We ran TASK on interstitial-type H defect near the boundary of non-crystalline La2O3 on non-crystalline HfO2 (5.3 Å into the amorphous La2O3 from interface 2, bonded to 1 La + 1 O at charge +1, bonded to 3 La at charge -1) (remark: one site in one model; a metastable level in HSE06; includes a wider rearrangement of the stack; the H stays a proton, with its electrons on the stack's own atoms; the same calculation in HSE06 missed its lab check) and found that its thermodynamic charge-state transition energy (+1/0) measured from the valence band top of amorphous La2O3 is 4.18 eV and its thermodynamic charge-state transition energy (0/-1) measured from the valence band top of amorphous La2O3 is 0.81 eV.

We ran HSE06 on a-La2O3/a-SiO2 interface with a nearby oxygen vacancy (1.6 Å into the amorphous SiO2 from interface 1, at a site bonded to 2 Si) (remark: one site in one model; the defect moves or rebonds away from this site; not converged with the cell's size; this method missed its lab check) and found that its thermodynamic charge-state transition energy (+2/0) measured from the valence band top of amorphous La2O3 is 2.52 eV, its thermodynamic transition level (+2/0), energy below the conduction band minimum of amorphous La2O3 is 2.20 eV, its thermodynamic charge-state transition energy (+2/0) measured from the valence band top of amorphous SiO2 is 4.56 eV and its thermodynamic transition level (+2/0), energy below the conduction band minimum of amorphous SiO2 is 2.92 eV.